r²SCAN predicts that Al2PdMg [#63] has a magnetization M of 0.00 μ_B/atom. r²SCAN predicts that Al4Cu3Hf6 [#12] has a magnetization M of 0.00 μ_B/atom. r²SCAN+rVV10 predicts that Fe2O3(OH) [C2/m] has a magnetization M of 0.00 μ_B/atom. r²SCAN predicts that Hf4O5S3 [#146] has a magnetization M of 0.00 μ_B/atom. r²SCAN predicts that Be7Ca2N6 [#146] has a magnetization M of 0.00 μ_B/atom. r²SCAN gives Au3EuNaP2 [#166] a magnetization M of 1.00 μ_B/atom. r²SCAN gives CsBiTeO6 [P312] a magnetization M of 0.00 μ_B/atom. r²SCAN+rVV10 gives Lu2CTe [P-3m1] a magnetization M of 0.00 μ_B/atom. r²SCAN predicts that Ta3ScTl2O10 [#8] has a magnetization M of 0.00 μ_B/atom. r²SCAN+D4 gives P3F7O2 [#1] a magnetization M of 0.00 μ_B/atom. r²SCAN+rVV10 predicts that RbI3 [#205] has a magnetization M of 0.00 μ_B/atom. r²SCAN+rVV10 predicts that FeBrF [#8] has a magnetization M of 1.33 μ_B/atom. r²SCAN gives SrHfO3 [R-3c] a magnetization M of 0.00 μ_B/atom. r²SCAN gives K2NaLiBe2F8 [P-3m1] a magnetization M of 0.00 μ_B/atom. r²SCAN predicts that Ta2Bi2Li2O9 [#55] has a magnetization M of 0.00 μ_B/atom. HSE predicts that ThNF [#62] has a magnetization M of 0.00 μ_B/atom.